Calculated properties

Q: What does TASK give for Sn_In defect near the interface between amorphous HfO2 and the amorphous In3GaZn2O8 beneath it (6.3 Å from interface 2 in a-In3GaZn2O8, coordinated by 5 O) (remark: one site in one model; shallow levels aren't counted)?
A: The stable charge across the gap of amorphous In3GaZn2O8 is 1 e.